Crystal	Symmetry	System	Method	Remark	Result
In-Ga-Zn oxide (amorphous, 1:1:2 metal atomic ratio)	-	O atom (bonded to 1 In and 2 Ga; 3.73 Å from the defect) at interstitial H (charge +1; as a hydroxyl; nearest metals Ga at 2.5 Å, In at 2.7 Å, Zn at 2.7 Å, Zn at 2.7 Å and Zn at 2.9 Å)	HSE06 on r²SCAN geometries	such values missed their lab check; a learned potential made the glass	C_Q (e²qQ/h) of ¹⁷O 4.97 MHz
Hf0.5Zr0.5O2/SiO2 on Si(001)	-	O atom (bonded to 1 Si at 1.65 Å, 1 Hf at 2.12 Å and 1 Zr at 2.43 Å; 4.7 Å from the defect's centre; 0.8 Å into the amorphous SiO2 from the SiO2/Hf0.5Zr0.5O2 interface nearest the channel's lower face) at interstitial H (charge +1; 1.2 Å into the amorphous SiO2 from the SiO2/Hf0.5Zr0.5O2 interface nearest the channel's lower face) in a stack	r²SCAN ΔSCF on HSE06 geometries	atoms' shifts narrowly missed their lab check; one small model of the interface; a final state kept from drawing electrons into an empty level	EB(O 1s, with defect) − EB(O 1s, same atom without defect) 0.22 eV
amorphous In-Zn oxide (In:Zn = 2:1)	-	O atom (bonded to 4 In at 2.12 to 2.38 Å), defect-free, quenched sample 4	LAK on r²SCAN geometries	such values missed their lab check; a learned potential made the glass	C_Q (e²qQ/h) of ¹⁷O -1.81 MHz
baddeleyite-type hafnia	-	C_O–V_O pair, O sites with 3 Hf ligands, mean bond length 2.08 Å, and 3 Hf ligands, mean bond length 2.08 Å, net spin moment 1 μB when the charge is +3 and 0 μB when it is +2, metastable geometry at charge +2	HISS	it has rearranged away from the named sites; one charge is never the lowest (negative U); the host also self-traps holes; such values missed their lab check	vertical emission energy for radiative hole capture at charge state +2 2.20 eV; vertical photoionization energy for hole emission from charge state +3 4.72 eV
decomposition of CH₂CHCH* to C₂H₂* + CH₂* on Si-terminated NiSi₂(111) with an overlayer of 15.6 Si atoms nm⁻²	-	lateral cell area: 1.15 nm²	rev-vdW-DF2	this method missed its lab check on clean surfaces' barriers; the barrier may be too high, as the path starts above the reactants' lowest state; the surface itself rearranges	ΔΔE_TS (covered − clean, each vs. gas phase) -0.11 eV
a 3-atom In cluster on β-Si3N4(10-10) with 4.5 NH2 and 4.5 NH per nm²	-	lowest form found, unreacted with the surface	DFT-PBEsol	the same calculation in r2SCAN+rVV10 missed its lab check; may include a change of the surface itself; the flat form isn't level	detachment energy of one atom to an isolated adatom 1.48 eV
Al(CH3CH(CH2)CH3)2(dmap) adsorbed on Al/Cu-terminated η2-CuAl(001) (axes b < c < a)	-	dmap: 1-dimethylamino-2-propoxide	rev-vdW-DF2	this method missed its lab check	energy of adsorption (negative = exothermic) -2.29 eV; formation energy referenced to solid Al and gas-phase CH₄, H₂O, NH₃ and H₂ 5.79 eV
the gas-phase protolysis GeCl2I2 + HI → GeClI3 + HCl	-	-	CCSD(T)//ωB97X-D3(BJ)	-	enthalpy of reaction at 298 K -12.5 kJ mol⁻¹
InGaZnO4	-	recoiling O atom, layered, Ga/Zn-ordered structure, axes b < a < c, bonded to 1 Ga and 3 In, 182-atom cell at 0 K, kicked along [-0.93 1 -0.13], 51° from pointing at a bonded neighbour, on a line that passes 0.7 Å from the O atom 3.3 Å ahead, one trajectory after a recoil of 20.6 eV	r²SCAN molecular dynamics	may be off, as a trajectory didn't conserve energy well	displacement of the primary knock-on atom from its lattice site at 2.85 fs 0.45 Å; displacement of the primary knock-on atom from its lattice site at 4.28 fs 0.67 Å; displacement of the primary knock-on atom from its lattice site at 5.73 fs 0.88 Å; displacement of the primary knock-on atom from its lattice site at 8.73 fs 1.31 Å; displacement of the primary knock-on atom from its lattice site at 12.78 fs 1.83 Å; displacement of the primary knock-on atom from its lattice site at 19.1 fs 2.54 Å
borophosphosilicate glass with three B and two P to 14 Si (modelled as Si28B6P4O75)	-	reaction P-O + CH3OH → P-OCH3 + H-O of one molecule with one P-O bond, at one 1.58 Å bond picked for a low transition state, with the attacked P bonded to 4 O, and the leaving O to 1 P and 1 Si at an angle of 137° to the bond, with the molecule beside it, before it reacts	r²SCAN+rVV10	the glass is a bond-switching model	distance between the attacked P and the leaving O 1.58 Å; distance between the attacked P and the O of the molecule 3.06 Å; d(O_molecule–H_transferred) 0.98 Å; interatomic distance between the departing O and the migrating H 4.12 Å
AlGa₃P₄	P-43m, no. 215	Nᵢ center, alloy with an ordered atomic arrangement	r²SCAN with HSE06 band edges	a lower state may be missing; a charge may not be stable	(+2/+1) double donor level above the valence band 0.04 eV; (+2/+1) double donor level below the conduction band 2.25 eV
gas-phase dissociation Zr(NHtBu)(OMe)3⁺ → Zr(NHtBu)(OMe)2⁺ (rearranged) + OCH3	-	-	ωB97M-V//ωB97X-D3(BJ)	not checked against measurements	energy of dissociation at 0 K 2.99 eV
gaseous SeH(OMe)	-	name: hydrido(methoxo)selenium	G0W0@ωB97X-D3(BJ)//ωB97X-D3(BJ)	-	binding energy of occupied level 7, counted from the highest, with levels of like energy grouped 16.4 eV
wurtzite gallium nitride	-	Mg_Ga–Zn_Ga pair, charge 0, spin 1, about Cs symmetry, nucleus: N with 3 Ga at 1.92 to 1.94 Å and 1 Zn at 2.01 Å, 3.22 Å from the atom with the most spin, mean of 2 alike	r²SCAN on HSE06 geometries	probably depends on the cell's size	net spin within the atom's Voronoi cell 0.137 electrons
Ru diffusion along the Σ9 (221)[1-10] symmetric tilt grain boundary in fcc Rh	-	-	DFT-PBEsol	the same calculation in r2SCAN missed its lab check; not relaxed in its magnetic state	activation energy in the easiest direction minus the bulk value -1.81 eV; segregation-corrected activation energy difference, Qgb + E_seg − Q_bulk (easiest direction) -1.86 eV
the gas-phase silylation Mo(CH2CHCH2)Cp(CO)2 + Si2Cl6 → Mo(SiCl3)Cp(CO)2 + SiCl3CH2CHCH2	-	-	r²SCAN-D4//ωB97X-D3(BJ)	not checked against measurements; an atom bridges the metal and another atom in the product	enthalpy of reaction at 298 K 19.9 kJ mol⁻¹
α-cristobalite SiO₂(101) with 4.9 NH₂ per 100 Å²	-	etch step (*O)3Si(NH2) + HF(g) + H2O(g) → (*O)3SiF + H2O(g) + NH3(g) (HF replacing NH2, with H2O as the proton's relay), 1.63 nm² slab model	rev-vdW-DF2//r²SCAN+rVV10	not checked against measurements; the surface is metastable, as it has a lower form	total adsorption energy of the two co-adsorbed reactants (negative for exothermic adsorption) -1.28 eV; net energy change from isolated reactants to isolated products -0.60 eV; reaction energy from separated reactants to separated products at the most favorable site found -0.75 eV; energy change on forming the adsorbed products from the separated reactants -1.41 eV; E_des (both gaseous products together) 0.81 eV
the reaction Al(C2H5)2(acac)* → Al(C2H5)(acac)* + C2H5* on Al-terminated Ni2Al3(10-11)	-	acac: acetylacetonate	optB88-vdW//rev-vdW-DF2	the same calculation in rev-vdW-DF2 missed its lab check	activation energy (Ea) relative to the adsorbed reactant state 0.34 eV; ETS relative to the gas-phase reactant -2.58 eV
rutile germania	-	Si_Ge–V_O pair, charge +1, spin 1/2, about C2v symmetry, nucleus: Ge with 6 O at 1.87 to 1.91 Å, 3.42 Å from the atom with the most spin, mean of 4 alike	PBEsol on HSE06 geometries	this charge is never the stable one	⁷³Ge quadrupolar coupling constant 15.9 MHz; net spin within the atom's Voronoi cell 0.005 electrons
one substitutional hafnium atom on the titanium sublattice 2.8 Å beneath the Si/Ti-terminated (131) facet of TiSi₂ in the C54 structure	-	indices refer to a cell with a < b < c	RPBE on rescaled rev-vdW-DF2 geometries	the same calculation in rev-vdW-DF2 missed its lab check on pure metals	substitution energy E_sub (Hf on the Ti site, elemental solid reference states) 0.30 eV; ΔE_seg (this site minus the equivalent site at 4.6 Å depth) -0.04 eV
TS3 for water cleavage of the Si–N bond in Si(NH₂)₂(OH)–NHSiH₃, a silicon nitride cluster model, in aqueous solution	-	4 further explicit waters, in pure water, associative path; at this point: H transfer	B3LYP-D4/C-PCM	-	Si–N(leaving group) distance 1.907 Å; magnitude of the imaginary vibrational frequency 891 cm⁻¹
cubic gallium phosphide	-	Ge_P center, charge 0, spin 1/2, about C1 symmetry, nucleus: P with 4 Ga at 2.36 to 2.39 Å, 3.8 Å from the atom with the most spin	PBEsol on HSE06 geometries	sensitive to the k-mesh; the isotropic part lacks core polarization; in a test radical the isotropic part was over 25% off the all-electron value	isotropic hfcc a(³¹P) 25.8 MHz; ³¹P anisotropic hyperfine coupling constant b (A∥ = a + 2b) 19.0 MHz
m-zirconium dioxide	-	Hf_Zr–N_O pair, charge +2, spin 1/2, on the O site with 3 Zr at a mean 2.09 Å, about C1 symmetry, nucleus: Zr with 7 O at 2.07 to 2.31 Å, 3.15 Å from the atom with the most spin	hybrid DFT (HSE06)	the isotropic part is numerically unsure by about 3 MHz; the isotropic part lacks core polarization	⁹¹Zr isotropic hyperfine coupling constant -12.4 MHz
amorphous GeSe	-	reaction Ge-Ge + HCl → Ge-Cl + H-Ge of one molecule with one Ge-Ge bond, at one 2.47 Å bond picked as typical, with the attacked Ge bonded to 2 Se and 2 Ge, and the leaving Ge to 2 Se and 2 Ge at angles of 91°, 102° and 151° to the bond	r²SCAN+rVV10	a learned potential made the glass; the highest of 2 saddles; a higher saddle may lie on the way	ZPE of the transition state minus that of the free gas and the empty glass -0.01 eV